{"compound": "Cs4Cu4Fe3S8", "space_group": "I222", "method": "r2SCAN", "V/N [A^3/atom]": 23}
{"compound": "Ni6BeSi2", "space_group": "P-62m", "method": "PBE", "magnetic moment [μ_B/atom]": 0.0}